crystal, symmetry, case, theory, remark, result, observed
Pt8PdCu2, "C2/m, no. 12", -, DFT (r2SCAN), -, formation energy per atom -0.1 eV per atom, -
TaTi3P4, "C2, no. 5", -, RPA@PBEsol, doubtful: it includes the strain energy of another functional's geometry, ΔE_mix vs. I41md TiP and I41md TaP 13.03 meV per atom, -
ZrIr3Ge4, "Pm, no. 6", -, DFT (LDA), -, N(E) within ~0.4 eV of E_F 0.489 states/eV per atom, -
La2Pd2Zn, "C2/m, no. 12", -, PBEsol+DMFT, -, largest screened d-shell local moment in the paramagnetic phase 0.016 μB; largest instantaneous d-shell magnetic moment 0.723 μB; quasiparticle mass enhancement 1.005, -
chalcopyrite CdSiAs2, I-42d, "Nb substituting for Cd, 1 in 10", hybrid DFT (HSE06), -, calculated widest band gap in the vicinity of the Fermi level 0.481 eV; calculated HOMO-LUMO gap 0.481 eV; net spin magnetic moment per cell 1 μB; largest atomic spin magnetic moment 0.651 μB, "CdSiAs2 (chalcopyrite, I-42d): band gap 1.52 eV (300 K, direct, undoped)"
CuBiSeTe, "R-3m, no. 166", "freestanding sheet, 1L", TM, doubtful: it includes the strain energy of another functional's geometry, formation energy per atom -0.1 eV per atom, -
(110) Nb4Mo surface, "I4/m, no. 87", 20.6 Å thick film, DFT (LDA), -, electron work function 3.4 eV, -
MgCu2In, "Fm-3m, no. 225", -, DFT (r2SCAN), -, formation energy per atom -0.1 eV per atom, -
γ′-Cu3Al, -, "Ag substitutional on Cu (site 2 of 2), 1 of 24 replaced", DFT-PBEsol, -, N(E) within ~0.4 eV of E_F 0.305 states/eV per atom, -
MgHg3Te4, Pmn21, "neutral Te vacancy (site 1 of 3), 32-atom cell, from the pure elements", hybrid DFT (HSE06), -, ΔE_f 1.7 eV, -
perovskite BaSnO3, -, "Cd substitutional on Sn, 1 of 8 replaced", hybrid DFT (HSE06), -, calculated widest band gap in the vicinity of the Fermi level 2.652 eV; calculated HOMO-LUMO gap 0.000 eV, "undoped BaSnO3 (cubic perovskite, Pm-3m): band gap 2.99 eV (single crystal, 297 K, indirect, optical transmission)"
Ca2Rh4InSb3, "C222, no. 21", "Cd substitutional on Sb (5-fold site), 1 of 9 replaced", TM, -, N(E) within ~0.4 eV of E_F 0.549 states/eV per atom, -